Simulation summary

Compound & Space group & System & Functional & Remark & Result \\
\hline
Ba$_{2}$Au & R$\bar{3}$m & - & DFT (PBEsol) & - & orientation-averaged ρλ product 23.35 10⁻¹⁶ Ω m²; basal-plane ρλ 24.45 10⁻¹⁶ Ω m²; ρλ along the c-axis 21.42 10⁻¹⁶ Ω m²; ν$_{H}$ 0.294; polycrystalline longitudinal sound velocity 1.901 km/s; transverse acoustic velocity v$_{T}$ in polycrystalline form 1.026 km/s \\
LaMoN$_{2}$ & P4/mmm & - & DFT (PBEsol) & - & orientation-averaged ρλ product 11.93 10⁻¹⁶ Ω m²; basal-plane ρλ 9.225 10⁻¹⁶ Ω m²; ρλ along the c-axis 28.75 10⁻¹⁶ Ω m²; ν$_{H}$ 0.243; polycrystalline longitudinal sound velocity 6.775 km/s; transverse acoustic velocity v$_{T}$ in polycrystalline form 3.945 km/s \\
Hf2CS & R-3m & - & DFT (PBEsol) & - & orientation-averaged ρλ product 19.66 10⁻¹⁶ Ω m²; basal-plane ρλ 14.59 10⁻¹⁶ Ω m²; energy relative to the P63/mmc phase 101.3 meV atom⁻¹; ν$_{H}$ 0.248; polycrystalline longitudinal sound velocity 5.322 km/s; transverse acoustic velocity v$_{T}$ in polycrystalline form 3.082 km/s \\
Zr$_{2}$GaP & R$\bar{3}$m & - & DFT (PBEsol) & - & orientation-averaged ρλ product 43.99 10⁻¹⁶ Ω m²; basal-plane ρλ 41.12 10⁻¹⁶ Ω m²; ρλ along the c-axis 51.13 10⁻¹⁶ Ω m²; ν$_{H}$ 0.350; polycrystalline longitudinal sound velocity 5.357 km/s; transverse acoustic velocity v$_{T}$ in polycrystalline form 2.573 km/s \\
Y$_{2}$ScCu & P4mm & - & DFT (PBEsol) & - & orientation-averaged ρλ product 12.23 10⁻¹⁶ Ω m²; basal-plane ρλ 9.734 10⁻¹⁶ Ω m²; ρλ along the c-axis 25.17 10⁻¹⁶ Ω m²; ν$_{H}$ 0.296; polycrystalline longitudinal sound velocity 4.260 km/s; transverse acoustic velocity v$_{T}$ in polycrystalline form 2.294 km/s \\
La$_{2}$N & P4/mmm & - & DFT (PBEsol) & - & orientation-averaged ρλ product 11.23 10⁻¹⁶ Ω m²; basal-plane ρλ 10.69 10⁻¹⁶ Ω m²; ρλ along the c-axis 12.49 10⁻¹⁶ Ω m²; ν$_{H}$ 0.264; polycrystalline longitudinal sound velocity 4.463 km/s; transverse acoustic velocity v$_{T}$ in polycrystalline form 2.527 km/s \\
ZrIn$_{2}$Ga & P4/mmm & - & DFT (PBEsol) & - & orientation-averaged ρλ product 13.60 10⁻¹⁶ Ω m²; basal-plane ρλ 13.44 10⁻¹⁶ Ω m²; ρλ along the c-axis 13.94 10⁻¹⁶ Ω m²; ν$_{H}$ 0.294; polycrystalline longitudinal sound velocity 4.313 km/s; transverse acoustic velocity v$_{T}$ in polycrystalline form 2.330 km/s \\
ScPdGa & P$\bar{6}$m2 & - & DFT (PBEsol) & - & orientation-averaged ρλ product 12.71 10⁻¹⁶ Ω m²; basal-plane ρλ 16.45 10⁻¹⁶ Ω m²; ρλ along the c-axis 8.739 10⁻¹⁶ Ω m²; ν$_{H}$ 0.333; polycrystalline longitudinal sound velocity 4.845 km/s; transverse acoustic velocity v$_{T}$ in polycrystalline form 2.424 km/s \\
BaIrNiZn & R3m & - & DFT (PBEsol) & - & orientation-averaged ρλ product 18.34 10⁻¹⁶ Ω m²; basal-plane ρλ 14.24 10⁻¹⁶ Ω m²; ρλ along the c-axis 43.22 10⁻¹⁶ Ω m²; ν$_{H}$ 0.353 \\
ZrNi$_{2}$Cu & I$\bar{4}$m2 & - & DFT (PBEsol) & - & orientation-averaged ρλ product 15.29 10⁻¹⁶ Ω m²; basal-plane ρλ 11.98 10⁻¹⁶ Ω m²; ρλ along the c-axis 34.16 10⁻¹⁶ Ω m²; ν$_{H}$ 0.327; polycrystalline longitudinal sound velocity 5.565 km/s; transverse acoustic velocity v$_{T}$ in polycrystalline form 2.822 km/s \\
Ag$_{2}$NiSn & P4/mmm & cell parameters taken from Cu$_{2}$NiSn & DFT (PBEsol) & - & orientation-averaged ρλ product 7.864 10⁻¹⁶ Ω m²; basal-plane ρλ 7.562 10⁻¹⁶ Ω m²; ρλ along the c-axis 8.547 10⁻¹⁶ Ω m² \\
TaIr$_{2}$Cu & P4/mmm & - & DFT (PBEsol) & - & orientation-averaged ρλ product 25.82 10⁻¹⁶ Ω m²; basal-plane ρλ 24.53 10⁻¹⁶ Ω m²; ρλ along the c-axis 28.83 10⁻¹⁶ Ω m²; ν$_{H}$ 0.305; polycrystalline longitudinal sound velocity 5.033 km/s; transverse acoustic velocity v$_{T}$ in polycrystalline form 2.663 km/s \\
YLuZr & P3m1 & - & DFT (PBEsol) & - & orientation-averaged ρλ product 13.42 10⁻¹⁶ Ω m²; basal-plane ρλ 11.33 10⁻¹⁶ Ω m²; ρλ along the c-axis 21.25 10⁻¹⁶ Ω m²; ν$_{H}$ 0.281; polycrystalline longitudinal sound velocity 3.548 km/s; transverse acoustic velocity v$_{T}$ in polycrystalline form 1.959 km/s \\
Ba2PdGe & R3m & - & DFT (PBEsol) & - & orientation-averaged ρλ product 44.12 10⁻¹⁶ Ω m²; basal-plane ρλ 35.71 10⁻¹⁶ Ω m²; ρλ along the c-axis 83.35 10⁻¹⁶ Ω m²; ν$_{H}$ 0.337 \\
YScCd & I4mm & - & DFT (PBEsol) & - & orientation-averaged ρλ product 12.78 10⁻¹⁶ Ω m²; basal-plane ρλ 10.26 10⁻¹⁶ Ω m²; ρλ along the c-axis 25.12 10⁻¹⁶ Ω m²; ν$_{H}$ 0.347; polycrystalline longitudinal sound velocity 3.817 km/s; transverse acoustic velocity v$_{T}$ in polycrystalline form 1.846 km/s \\
RuPt$_{2}$Au & P4/mmm & - & DFT (PBEsol) & - & orientation-averaged ρλ product 6.731 10⁻¹⁶ Ω m²; basal-plane ρλ 5.783 10⁻¹⁶ Ω m²; ρλ along the c-axis 10.02 10⁻¹⁶ Ω m²; ν$_{H}$ 0.347; polycrystalline longitudinal sound velocity 4.444 km/s; transverse acoustic velocity v$_{T}$ in polycrystalline form 2.153 km/s \\
BaPdZn$_{2}$ & R$\bar{3}$m & - & DFT (PBEsol) & - & orientation-averaged ρλ product 14.20 10⁻¹⁶ Ω m²; basal-plane ρλ 11.35 10⁻¹⁶ Ω m²; ρλ along the c-axis 28.54 10⁻¹⁶ Ω m²; ν$_{H}$ 0.362; polycrystalline longitudinal sound velocity 3.381 km/s; transverse acoustic velocity v$_{T}$ in polycrystalline form 1.571 km/s \\
VZn$_{2}$ & P6/mmm & - & DFT (PBEsol) & not the ground state; doubtful & orientation-averaged ρλ product 19.18 10⁻¹⁶ Ω m²; basal-plane ρλ 44.76 10⁻¹⁶ Ω m²; ρλ along the c-axis 8.952 10⁻¹⁶ Ω m²; ν$_{H}$ 0.229; polycrystalline longitudinal sound velocity 5.990 km/s; transverse acoustic velocity v$_{T}$ in polycrystalline form 3.552 km/s \\
RuRhGa$_{2}$ & P4/mmm & - & DFT (PBEsol) & - & orientation-averaged ρλ product 11.52 10⁻¹⁶ Ω m²; basal-plane ρλ 11.45 10⁻¹⁶ Ω m²; ρλ along the c-axis 11.66 10⁻¹⁶ Ω m²; ν$_{H}$ 0.303; polycrystalline longitudinal sound velocity 5.771 km/s; transverse acoustic velocity v$_{T}$ in polycrystalline form 3.070 km/s \\
Mg$_{2}$AuIn & P4/mmm & - & DFT (PBEsol) & - & orientation-averaged ρλ product 8.470 10⁻¹⁶ Ω m²; ρλ along the c-axis 7.576 10⁻¹⁶ Ω m²; ν$_{H}$ 0.372; polycrystalline longitudinal sound velocity 3.455 km/s; transverse acoustic velocity v$_{T}$ in polycrystalline form 1.561 km/s; Θ$_{D}$ (elastic) 195.1 K \\
V$_{2}$AuC & R$\bar{3}$m & - & DFT (PBEsol) & - & orientation-averaged ρλ product 11.52 10⁻¹⁶ Ω m²; basal-plane ρλ 9.549 10⁻¹⁶ Ω m²; ρλ along the c-axis 19.58 10⁻¹⁶ Ω m²; ν$_{H}$ 0.283; polycrystalline longitudinal sound velocity 5.802 km/s; transverse acoustic velocity v$_{T}$ in polycrystalline form 3.191 km/s \\
ScHfP$_{2}$ & P4/mmm & - & BEEF-vdW & - & orientation-averaged ρλ product 13.49 10⁻¹⁶ Ω m²; basal-plane ρλ 13.80 10⁻¹⁶ Ω m²; ρλ along the c-axis 12.91 10⁻¹⁶ Ω m²; ν$_{H}$ 0.237; polycrystalline longitudinal sound velocity 5.906 km/s; transverse acoustic velocity v$_{T}$ in polycrystalline form 3.467 km/s \\
diruthenium trisilicide & I4/mmm & - & r2SCAN meta-GGA & - & orientation-averaged ρλ product 13.07 10⁻¹⁶ Ω m²; basal-plane ρλ 12.13 10⁻¹⁶ Ω m²; ρλ along the c-axis 15.46 10⁻¹⁶ Ω m² \\
IrRh$_{2}$Zn & I4/mmm & - & DFT (PBEsol) & - & orientation-averaged ρλ product 9.929 10⁻¹⁶ Ω m²; basal-plane ρλ 9.270 10⁻¹⁶ Ω m²; ρλ along the c-axis 11.58 10⁻¹⁶ Ω m²; ν$_{H}$ 0.307; polycrystalline longitudinal sound velocity 5.462 km/s; transverse acoustic velocity v$_{T}$ in polycrystalline form 2.883 km/s \\